bixbyite In2O3 (Ia-3), interstitial P, charge +5 by PBEsol (remark: rough, as an atom is too loosely held to be harmonic) => P–O stretching force constant for the nearest O atom 30.3 eV/Å², bond-stretching force constant between phosphorus and each of its 2nd to 3rd closest oxygen atoms 28.2 eV/Å², bond-stretching force constant k between P and its 4th closest O atom 26.0 eV/Å²